First-principles data

r²SCAN+rVV10 predicts that the reaction O-H* + SiMe3(NEt2) → O-SiMe3* + HNEt2 (first ligand exchange) on amorphous SiO2 with 4.1 OH/nm² (surface supercell of 1.45 nm²) (remark: one patch of a glass that a learned potential made; the reference surface relaxed to a lower form; the saddle covers only a later part of the step) has a transition-state interatomic distance of the H–N bond made in the reaction of 1.02 angstrom, a transition-state interatomic distance of the Si–O bond made in the reaction of 1.88 angstrom, a TS bond length of the O–H bond that is cleaved of 2.33 angstrom, a TS bond length of the Si–N bond that is cleaved of 2.14 angstrom and a lower bound on ν_imag at the transition state of 72 1/cm.
r²SCAN+rVV10 predicts that the reaction BuCN → C5H8N* + H* (by C-H scission, with the H going to the surface's N; BuCN = pentanenitrile) on bare TiN(100) (1.16 nm² cell) has a dTS(H–N) of the bond formed in the reaction of 1.32 angstrom, a dTS(C–H) of the bond cleaved in the reaction of 1.42 angstrom and a TS imaginary frequency (lower bound) of 1232 1/cm.
r²SCAN+rVV10 predicts that the reaction N-H* + SiH(NMe2)3 → N-SiH(NMe2)2* + HNMe2 (SiH(NMe2)3 = tris(dimethylamino)silane) on non-crystalline Si3N4 with 4.3 surface NH2 and 4.3 surface NH per square nanometer (supercell area of 1.16 nm²) (remark: one patch of a glass that a learned potential made; the slab has a lower form) has a dTS(H–N) of the bond formed in the reaction of 1.22 angstrom, a dTS(Si–N) of the bond formed in the reaction of 2.29 angstrom, a dTS(N–H) of the bond cleaved in the reaction of 1.37 angstrom, a dTS(Si–N) of the bond cleaved in the reaction of 1.86 angstrom, a TS imaginary frequency (lower bound) of 1050 1/cm and a zero-point correction to the activation energy measured from the separated reactants of -0.03 eV.